Formula; Symmetry; Functional; V/N [Å³ per atom]
Ho2Ni3Si5; Ibam; r2SCAN; 14.7
Ge2PbSSeSn2Te3; No. 160; r²SCAN+rVV10; 27.8
N3Sc2Y; No. 164; r2SCAN; 12.4
Sr2GaIrAsO3; P4/nmm; r2SCAN; 15.5
ScTi4N6; Cmcm; r2SCAN; 10.1
Ca5Hg7O12; No. 15; r²SCAN0; 17.1
PoRa; No. 194; r2SCAN; 51.0
Ba7Bi6InO21; No. 148; r2SCAN; 16.2